CuP$_3$O$_9$ (No. 19); r2SCAN meta-GGA; conduction-band effective mass along c 5.7 m_0; effective mass of electrons along the crystallographic a axis 44 m_0; electron mass parallel to the b-axis 48 m_0
TcHBrCl$_6$ (No. 1); r2SCAN+rVV10; m$_e$* at 9° from [01$\bar{1}$] 7.5 m_0; m$_e$* at 12° from [111] 27 m_0
K$_3$SrNi$_2$F$_9$ (No. 164); r2SCAN+U; effective mass of conduction electrons within the a–b plane 16 m_0
Y$_2$Au$_5$F$_{21}$ (No. 13); r2SCAN meta-GGA; effective electron mass at 5° to the ab-plane normal 3.5 m_0; effective mass of electrons at an angle of 5° to the crystallographic a axis 13 m_0; electron mass parallel to the b-axis 34 m_0
MnAl$_2$H$_5$ (No. 107); r2SCAN meta-GGA; effective mass of conduction electrons within the a–b plane 0.94 m_0; conduction-band effective mass along c 0.99 m_0
FrVBr$_3$ (No. 194); r2SCAN+U+rVV10; effective mass of conduction electrons within the a–b plane 4.6 m_0; conduction-band effective mass along c 3.7 m_0
Sr$_4$GeI$_4$ (No. 12); r2SCAN+rVV10; electron mass parallel to the b-axis 0.30 m_0; m$_e$* at 4° from [10$\bar{1}$] 0.41 m_0; effective electron mass at 21° to the ab-plane normal 0.99 m_0
Cs$_2$VSe$_3$ (No. 63); r2SCAN+rVV10; conduction-band effective mass along c 1.1 m_0; electron mass parallel to the b-axis 4.6 m_0; effective mass of electrons along the crystallographic a axis 6.1 m_0
3R-MoSeS; r2SCAN+rVV10; effective mass of conduction electrons within the a–b plane 0.74 m_0; conduction-band effective mass along c 0.64 m_0
Cs$_3$Rh$_2$O$_4$ (No. 63); r2SCAN meta-GGA; conduction-band effective mass along c 0.59 m_0; electron mass parallel to the b-axis 5.4 m_0; effective mass of electrons along the crystallographic a axis 6.7 m_0
SbB$_3$O$_6$ (No. 5); r2SCAN meta-GGA; effective electron mass at 4° to the ab-plane normal 0.61 m_0; effective mass of electrons at an angle of 4° to the crystallographic a axis 1.1 m_0; electron mass parallel to the b-axis 1.3 m_0
CsB3O5 (P212121); r2SCAN meta-GGA; conduction-band effective mass along c 0.52 m_0; electron mass parallel to the b-axis 0.56 m_0; effective mass of electrons along the crystallographic a axis 0.60 m_0
Al$_2$V$_4$O$_9$ (No. 15); r2SCAN+U; electron mass parallel to the b-axis 3.1 m_0; effective electron mass at 10° to the ab-plane normal 12 m_0
NaAuPaTe$_3$ (No. 11); r2SCAN+rVV10; m$_e$* (⊥ bc) 0.56 m_0; electron mass parallel to the b-axis 1.7 m_0; conduction-band effective mass along c 1.9 m_0
SrEuCl$_4$ (No. 123); r2SCAN+rVV10; effective mass of conduction electrons within the a–b plane 0.64 m_0; conduction-band effective mass along c 0.95 m_0
Sr$_2$TeAt$_2$ (No. 164); r2SCAN+rVV10; effective mass of conduction electrons within the a–b plane 0.43 m_0; conduction-band effective mass along c 0.81 m_0
TiTa3(PO4)6 (P1); r2SCAN+U; m$_e$* at 11° from [110] 6.7 m_0; m$_e$* at 23° from [101] 6.8 m_0; m$_e$* at 20° from [011] 8.1 m_0
Sc3BO6 (Cmc21); r2SCAN meta-GGA; effective mass of electrons along the crystallographic a axis 1.5 m_0; conduction-band effective mass along c 4.1 m_0; electron mass parallel to the b-axis 5.3 m_0
Cs$_2$TcBr$_5$Cl (No. 107); r2SCAN+rVV10; effective mass of conduction electrons within the a–b plane 3.8 m_0; conduction-band effective mass along c 2.0 m_0
C$_{13}$H$_{20}$ClGaN$_2$O$_2$ (No. 2); r2SCAN+rVV10; m$_e$* at 10° from [1$\bar{1}$0] 4.5 m_0; m$_e$* at 9° from [11$\bar{1}$] 10 m_0; m$_e$* at 10° from [111] 42 m_0
C$_{11}$H$_{11}$N$_3$O$_2$ (No. 2); r2SCAN+rVV10; effective mass of electrons at an angle of 7° to the crystallographic a axis 3.3 m_0; conduction-band effective mass 20° off the ac-plane normal 12 m_0; effective electron mass at 6° to the ab-plane normal 38 m_0
NaLiHg$_2$Cl$_6$ (No. 148); r2SCAN+rVV10; effective mass of conduction electrons within the a–b plane 0.51 m_0; conduction-band effective mass along c 0.77 m_0
KLi$_2$CeSb$_2$ (No. 164); r2SCAN+rVV10; effective mass of conduction electrons within the a–b plane 1.2 m_0; conduction-band effective mass along c 1.8 m_0
C$_{14}$H$_{15}$ClN$_4$O (No. 2); r2SCAN+rVV10; m$_e$* at 8° from [011] 6.2 m_0; effective mass of conduction electrons along a direction inclined 18° to the reciprocal lattice vector a* 18 m_0; m$_e$* at 15° from [1$\bar{1}$1] 36 m_0
Ba(PF6)F (P-1); r2SCAN meta-GGA; electron effective mass at 19° from the b axis 0.51 m_0; m$_e$* at 17° from [1$\bar{1}$$\bar{1}$] 0.68 m_0; m$_e$* at 28° from [111] 0.73 m_0
KThO(AsO$_4$) (No. 15); r2SCAN meta-GGA; effective mass of conduction electrons along a direction inclined 2° to the reciprocal lattice vector a* 0.50 m_0; electron mass parallel to the b-axis 0.52 m_0; electron effective mass at 2° from the c axis 0.63 m_0
RbScPb (No. 129); r2SCAN meta-GGA; effective mass of conduction electrons within the a–b plane 1.9 m_0
C$_{21}$H$_{16}$O$_3$ (No. 4); r2SCAN+rVV10; electron mass parallel to the b-axis 14 m_0; effective mass of conduction electrons along a direction inclined 3° to the reciprocal lattice vector a* 21 m_0
Li$_2$MgMnBr$_6$ (No. 146); r2SCAN+U; effective mass of conduction electrons within the a–b plane 3.4 m_0; conduction-band effective mass along c 5.8 m_0
K$_2$NaUBr$_8$ (No. 10); r2SCAN+U; m$_e$* at 4° from [101] 4.3 m_0; m$_e$* at 4° from [10$\bar{1}$] 36 m_0
LiMoO$_2$ (No. 166); r2SCAN+U; effective mass of conduction electrons within the a–b plane 1.9 m_0; conduction-band effective mass along c 5.3 m_0
SrCa$_2$RhO$_5$ (No. 71); r2SCAN meta-GGA; effective mass of electrons along the crystallographic a axis 0.97 m_0; electron mass parallel to the b-axis 46 m_0